DFT results

Pt (space group Fm-3m), Cl_{i} diffusion, at the top of the highest barrier on the 3D diffusion pathway, 6 Pt neighboring Cl by r²SCAN (remark: run without spin, though r2SCAN would give the crystal moments) -> shortest Cl-Pt distance 2.18 Å, distance of Cl from the nearest ideal Pt site 1.68 Å, length of Cl's hop 1.70 Å